mBJ predicts that hexagonal Y₂O₃ (space group P3̄m1, trigonal) (-3.6% uniaxial strain along [1-100]) has an average electron effective mass of 0.92 m_e. PBEsol gives ordered MgSb₀.₅P₁.₅ (space group Cmc2₁, orthorhombic) an average electron effective mass of 0.39 m_e.